[HSE06 hybrid DFT] HfO2 in Pca21, Sc on Hf's site next to Ti on Hf's site, charge 0, spin 1/2, about C1 symmetry, nucleus: O with 1 Ti at 2.03 Å, 1 Hf at 2.30 Å and 1 Sc at 2.38 Å, with the most spin (remark: a lower, rearranged state exists; the electron may be partly the host's own): ¹⁷O A-tensor eigenvalue of smallest magnitude = 74.2 MHz, intermediate-magnitude principal value of the ¹⁷O hyperfine tensor = 75.2 MHz, principal component of A(¹⁷O) with the largest absolute value = -298 MHz, core-polarization contribution to the ¹⁷O isotropic hyperfine coupling constant = 108 MHz